formula & symmetry & system & method & result \\
\hline
orthorhombic Ba2 Cu1 Zn1(010) surface & Amm2 & 14.0-Å-thick slab & HSE06 & DOS near EF (about ±0.2 eV) 0.631 states/eV per atom \\
Nb2CuC & P63/mmc & - & PBEsol & DOS near EF (about ±0.2 eV) 0.718 states/eV per atom; polycrystalline shear modulus in the Voigt-Reuss-Hill approximation 52.30 GPa; E_Hill 143.8 GPa; elastic modulus C11 311.1 GPa; elastic modulus C12 169.0 GPa; elastic modulus C13 129.1 GPa \\
monoclinic La2 Pt1 Si2 & C2/m & - & HSE03 & DOS near EF (about ±0.2 eV) 0.422 states/eV per atom \\
tetragonal Mg2 Rh1 & I4/mmm & - & rVV10 & DOS near EF (about ±0.2 eV) 0.327 states/eV per atom; Fermi-surface average of vF 7.293 10⁵ m/s \\